Computed values

We ran PBEsol on cesium fluorosilicate (Fm-3m) and found that its bulk modulus B0 is 20 GPa.
We ran PET-OMat-S (machine-learned potential) on NiCuRu (P3m1) and found that its bulk modulus B0 is 198 GPa.
We ran PBEsol on CuAu-ordered GaAs0.5Sb0.5 and found that its bulk modulus B0 is 59 GPa.
When AuAg2In (P-3m1) is calculated with PET-MAD-S 1.6 (machine-learned potential), the bulk modulus B0 is 83 GPa.
We ran PBEsol on gallium antimonide (-3% uniaxial strain along [001]) and found that its bulk modulus B0 is 54 GPa. When unstrained GaSb (zincblende, F-43m) is measured, the bulk modulus is 57 GPa.
When W4Al2CN (P-3m1) is calculated with PBEsol, the bulk modulus B0 is 259 GPa.
When ordered NbZr0.5Ti0.5N2 (P4mm) is calculated with SevenNet-l3i5 (machine-learned potential), the bulk modulus B0 is 234 GPa.
We ran PBEsol on rutile stannic oxide (P42/mnm) and found that its bulk modulus B0 is 190 GPa. As measured, it has a bulk modulus of 212.3 GPa (rutile).
We ran PBEsol on InGaBAs3 (Imm2) and found that its bulk modulus B0 is 77 GPa.
When MoSi2-type TaNi2 is calculated with PBEsol, the bulk modulus B0 is 236 GPa.
We ran PET-OMat-S (machine-learned potential) on HfTa2C3 (P-3m1) and found that its bulk modulus B0 is 281 GPa.
When TaAgCuAl (P4mm) is calculated with PBEsol, the bulk modulus B0 is 156 GPa.